Calculated properties

Compound & Case & Method & Remark & Result \\
\hline
AlMe2Cl adsorbed on Si(111), with one CH3 on each top Si atom & coverage 0.87 per nm², intact & HSE06-D3//r2SCAN+rVV10 & not checked against measurements & ΔE_ads relative to ½ [Al(CH3)2Cl]2(g) 0.19 eV \\
OH-covered a-HfO₂ with 6.7 OH nm⁻² & reaction O-H* + O-Hf(NMe2)3* → (O)2Hf(NMe2)2* + HNMe2 (later ligand exchange; following O-H* + Hf(NMe2)4 → O-Hf(NMe2)3* + HNMe2; the grafted Hf is bonded to one O and one OH of the surface), 1.19 nm² simulation cell & r2SCAN+rVV10 & one patch of a glass that a learned potential made & d(H–N) at the TS (bond formed) 1.50 angstrom; R(O-H) in the transition-state geometry, bond broken 1.09 angstrom; R(Hf-N) in the transition-state geometry, bond broken 2.18 angstrom; lower limit of the transition-state imaginary frequency 73 cm^-1 \\
initially bare β-Si3N4(10-10), after adsorbing 13.6 Cl per nm² & 1.32 nm² cell & r2SCAN+rVV10 & a rebuilt layer, which a real surface needn't reach & vacuum level offset between the modified and unmodified surfaces (modified minus unmodified), referenced to the bulk-like region of the slab 0.14 eV \\
0.5 ML O(3-fold hollow)/Mo(110)-(2×1) & C atom (bonded to H, O and C, and to Mo of the surface) of intact adsorbed benzaldehyde, adsorbed at an areal density of 0.89/nm² & r2SCAN on r2SCAN+rVV10 geometries & - & ground-state Bader charge of C 0.25 e; C Bader charge (core-hole state, incl. hole charge) -0.64 e; Bader electrons gained by the adsorbate upon core-hole creation (overestimates the charge transfer) 0.76 \\
amorphous InGaZnO₄ with a low mass density of 5.24 g cm⁻³ & O atom (bonded to 1 In and 2 Ga at 1.82 to 2.26 Å), defect-free quenched configuration #6 & r2SCAN with semicore states & such values missed their lab check; a learned potential made the glass & ¹⁷O quadrupolar coupling constant C_Q 5.68 MHz \\
GaN in the NaCl (B1) structure containing 8.33% lutetium on the metal sites & zero pressure, one Ga₄₄Lu₄N₄₈ SQS & r2SCAN+rVV10 & this method missed its lab check & energy difference from the wurtzite phase, E − E_wurtzite 747.1 meV per formula unit \\
3-atom Pd cluster on Ru(0001), with a full layer of H in fcc hollows & lowest-energy motif found, surface reactions not excluded & RPBE & the same calculation in r2SCAN+rVV10 missed its lab check; it reacts with the surface, and a lower structure may well be missing; this method wrongly makes the bulk metal magnetic & E_form per atom (vs. bulk metal) 0.31 eV \\
Zn/O co-substituted B1-GaN (Zn on 8.33% of cation sites, O on 8.33% of anion sites) & zero pressure, one Ga₄₄Zn₄N₄₄O₄ SQS & GGA-PBEsol & the same calculation in HSE06 missed its lab check & calculated band gap (counting any defect levels) 0.62 eV \\